formula	space group	system	method	result
Cu3Pt2	I4/mmm	-	HSEsol	bulk modulus 197 GPa
SrGeCl6	Fm-3m	-	rev-vdW-DF2	lowest optical phonon at the zone centre (negative if imaginary) -57.74 cm⁻¹
PtGeTe	Pca21	-	PBEsol	energy of formation -0.5 eV per atom
Zn2HgMg3S6	P1	P1 order with 50% unlike pairs	HSE06	theoretical band gap 3.2 eV